First-principles data

Crystal	Space group	Functional	Result
Rb3LaEr2Te6	C2/m	r2SCAN+rVV10	conduction-band effective mass along b 0.47 m₀; electron effective mass at 2° from the a axis 0.48 m₀; electron mass 2° off the ab-plane normal 0.71 m₀
KAsIF3	P-1, no. 2	r2SCAN	electron effective mass m* 4.70 m₀
Cs2MnTe3	Cmcm	r2SCAN+rVV10	average volume per atom 40.8 Å3/atom
RbCuC2	P42/mmc, no. 131	r2SCAN	electron effective mass m* 0.45 m₀